[r2SCAN] VZn2Al (space group P4/mmm), cell parameters taken from NbZn2Al: near-Fermi-level density of states (DOS, window half-width ≈ 0.2 eV) = 0.330 states/eV per atom, Fermi-surface average of v_F = 4.535 10⁵ m/s
[PBEsol] VNi (space group Cmmm), on the lattice of VRh: near-Fermi-level density of states (DOS, window half-width ≈ 0.2 eV) = 1.654 states/eV per atom, Fermi-surface average of v_F = 1.764 10⁵ m/s
[OFR2] SrZn2InSi (space group I4mm): near-Fermi-level density of states (DOS, window half-width ≈ 0.2 eV) = 0.232 states/eV per atom
[r2SCAN] VB (space group Cmcm), on the lattice of TiB: near-Fermi-level density of states (DOS, window half-width ≈ 0.2 eV) = 0.365 states/eV per atom, Fermi-surface average of v_F = 3.413 10⁵ m/s
[TM] Ti2WIn (space group P4/mmm): near-Fermi-level density of states (DOS, window half-width ≈ 0.2 eV) = 0.612 states/eV per atom, Fermi-surface average of v_F = 3.560 10⁵ m/s
[SCAN] tungsten mononitride (space group P-62m): near-Fermi-level density of states (DOS, window half-width ≈ 0.2 eV) = 0.784 states/eV per atom
[PBEsol] Nb3CoMo4 (space group P4/mmm): near-Fermi-level density of states (DOS, window half-width ≈ 0.2 eV) = 0.895 states/eV per atom, spin polarization ratio near the Fermi energy = -13.87 %, G_H = 80.84 GPa, Young's modulus (Voigt–Reuss–Hill average) = 217.2 GPa, stiffness matrix element C11 = 369.9 GPa, stiffness matrix element C12 = 172.6 GPa
[WC] indium monobismuthide (space group P4/nmm), +2.4% (001) biaxial strain (remark: doubtful): near-Fermi-level density of states (DOS, window half-width ≈ 0.2 eV) = 0.373 states/eV per atom
[r2SCAN] ordered Sn0.5Ge0.125Si0.375 (space group R3m) (remark: doubtful): near-Fermi-level density of states (DOS, window half-width ≈ 0.2 eV) = 0.165 states/eV per atom
[HSE06] palladium diantimonide (space group Pnnm), +2.4% uniaxial deformation along [010], cell otherwise fixed: near-Fermi-level density of states (DOS, window half-width ≈ 0.2 eV) = 0.380 states/eV per atom, strain energy per atom = 7.957 meV atom⁻¹, axial stress under uniaxial loading (tensile positive) = 4.059 GPa
[PBEsol] Zr3NbCN3 (space group Amm2): near-Fermi-level density of states (DOS, window half-width ≈ 0.2 eV) = 0.326 states/eV per atom, G_H = 171.6 GPa, Young's modulus (Voigt–Reuss–Hill average) = 425.4 GPa, ν (Hill average) = 0.240, v_L (polycrystal) = 8.186 km s⁻¹, polycrystalline shear wave velocity = 4.789 km s⁻¹
[HSE06+D3(BJ)] NbBSe (space group R-3m), +1.5% uniaxial strain along [1-100]: near-Fermi-level density of states (DOS, window half-width ≈ 0.2 eV) = 0.165 states/eV per atom, strain energy per atom = 2.812 meV atom⁻¹, axial stress under uniaxial loading (tensile positive) = 4.409 GPa
[N12] LaCoIrGe2 (space group I-4m2): near-Fermi-level density of states (DOS, window half-width ≈ 0.2 eV) = 0.535 states/eV per atom
[vdW-DF] YPd (space group Cmcm): near-Fermi-level density of states (DOS, window half-width ≈ 0.2 eV) = 0.704 states/eV per atom, Fermi-surface average of v_F = 4.703 10⁵ m/s
[HSE06] Ti3VC3N (space group R3m): near-Fermi-level density of states (DOS, window half-width ≈ 0.2 eV) = 0.234 states/eV per atom
[LDA] LuCo2Ge2 (space group I4/mmm): near-Fermi-level density of states (DOS, window half-width ≈ 0.2 eV) = 0.603 states/eV per atom